## La/Ta co-substituted Pca2₁ ZrO2 (La on 6.25% of cation sites, Ta on 6.25% of cation sites), unstressed, one Zr28La2Ta2O64 SQS, uniform polarization inversion, polar → tetragonal → reversed polar
GGA-PBEsol results
remark: not checked against measurements
E_reversed − E_initial (dopants fixed in place): -6.0 meV per formula unit
switched charge density along c divided by two (Ps): 51.9 μC cm⁻²

## monoclinic hafnium dioxide, Ru_i, spin magnetic moments of 0 and 1 μB in charge states 0 and -1, respectively, metastable in charge state 0
DD-r²SCAN + one-dimensional multiphonon theory with HSE06 coupling results
remark: a lower electronic state was found; one charge is never the lowest (negative U); from an extrapolated curve; such values missed their lab check badly, and real capture can be far faster
electron-capture cross section of the 0 charge state at 300 K, direct multiphonon process: 4.8e-15 cm²

## amorphous mixed oxide of indium, gallium and zinc in the atomic proportions 2:1:1, In atom (neighbours O at 2.07, 2.09, 2.20, 2.23, 2.26 and 2.30 Å; nearest metal In at 3.17 Å; 2.73 Å from the defect) at interstitial H (charge 0; as H on metal; nearest metals Zn at 1.7 Å, In at 2.5 Å, Ga at 2.6 Å, In at 2.7 Å and In at 2.7 Å)
r²SCAN results
remark: a learned potential made the glass; this form is never the stable one in HSE06
s-orbital spin population in the atom's PAW sphere: -0.002 electrons
p contribution to the atom's net spin in its projector augmented-wave (PAW) sphere: -0.002 electrons
d spin density integrated over the atom's PAW sphere: 0.000 electrons

## amorphous InGaZnO4 of low density (5.24 g/cm³), O atom (of a hydroxyl; neighbours Zn at 2.08 Å (which has 4 O), In at 2.21 Å (6 O), In at 2.47 Å (6 O); H at 0.976 Å; 0.98 Å from the defect) at an O vacancy holding two H (charge +2; as one H on metal and a hydroxyl; the missing O was bonded to 1 In, 1 Ga and 1 Zn; nearest metals Ga at 1.6 Å, Zn at 2.0 Å, Zn at 3.0 Å, In at 3.0 Å and In at 3.6 Å)
HSE06 on r²SCAN geometries results
remark: such values missed their lab check; a learned potential made the glass
¹⁷O quadrupolar coupling constant C_Q: -5.38 MHz
η (EFG): 0.75

## Sc/Nb co-substituted Pca2₁ HfO2 (Sc on 6.25% of cation sites, Nb on 6.25% of cation sites), unstressed, one Hf28Sc2Nb2O64 SQS, uniform polarization inversion, polar → tetragonal → reversed polar
GGA-PBEsol results
remark: the same calculation in r2SCAN+rVV10 missed its lab check; real films switch at far lower fields
theoretical intrinsic coercivity from the steepest slope of the polarization-reversal path, forward: 17.9 MV/cm
Ec,int from the path's maximum slope, backward direction: 18.1 MV/cm

## the reaction cyclo[CH2CH2CH2CH2CH2CH2]* → cyclo[CH2CH2CH2CH2CH2CH]* + H* on Mo(111)
harmonic transition-state theory on RPBE//rev-vdW-DF2 results
remark: the reactant is unbound in this method, so this means little
log₁₀ of the forward rate constant kf (s⁻¹) at 200 °C: 5.8
log₁₀ of the forward rate constant kf (s⁻¹) at 300 °C: 7.0
log₁₀ of the forward rate constant kf (s⁻¹) at 400 °C: 7.8

## gas-phase reaction e + SnF2Cl2 → SnF2Cl + Cl⁺ + 2e
PBE0-D3(BJ)//ωB97X-D3(BJ) results
remark: not checked against measurements
thermodynamic threshold (T = 0 K): 16.47 eV

## CH3C(O)CHC(CH2)O adsorbed on Rh(111) precovered with 2.5 I per nm², 1.57 nm² cell
r²SCAN+rVV10//rev-vdW-DF2 results
remark: the same calculation in rev-vdW-DF2 missed its lab check on clean surfaces; the slab's lower magnetic state isn't used; the clean surface's cell may differ in width
ΔE_ads relative to the clean surface (positive = weaker adsorption): 0.04 eV

## NiSi (Pnma), In migration by the vacancy mechanism, on Si's site, paired with a vacancy of Si, axes b < a < c
r²SCAN results
remark: this method missed its lab check; an upper bound
extrinsic diffusion activation energy (fixed vacancy concentration): 1.29 eV

## amorphous Al2O3 with 7.2 OH per nm², reaction O-[C10H23Si]* + MoCl5 → O-MoCl4* + [C10H23Si]Cl at a full inhibitor layer of (dimethylamino)dimethyl(octyl)silane (bound by SiMe2(nOct)(NMe2) + H* → SiC10H23* + C2H7N; 2.7 per nm²), less one molecule per cell,, 1.11 nm² cell, gas at 10 Pa
transition-state theory on HSE06-D3(BJ)//r²SCAN+rVV10 results
remark: not checked against measurements; an unconfirmed saddle; energies may be too low, as the slab itself rearranged; one patch of a glass that a learned potential made; the separated products may be too high; the slab has a lower form; with estimated vibrations
log10 of the net rate per site in s⁻¹ at 250 °C, ignoring competing reactions: -2.8
log10 of the net rate per site in s⁻¹ at 400 °C, ignoring competing reactions: -2.5
log10 of the net rate per site in s⁻¹ at 550 °C, ignoring competing reactions: -2.3

## gaseous SiCl2(CO)⁺, doublet, cation of: carbonyldichlorosilicon
ωB97X-D3(BJ) results
centre-to-ligand Si–Cl distance: 1.983 angstrom
Si-C internuclear distance: 2.039 angstrom
C–Si–Cl interatomic angle: 101 degrees
angle between two Si–Cl bonds: 119 degrees

## Al interstitial in hydrogenated amorphous silicon carbonitride (a-SiCN:H, 21 at.% H), charge state +3, EF at midgap, averaged over the lowest-energy site of each cell
PBEsol on r²SCAN geometries results
remark: not checked against measurements; the glass is a bond-switching model; the guest binds to a flaw of the glass in some cells
solution energy referenced to bulk Al: 1.46 eV
E_sol (ref. free Al atom): -2.35 eV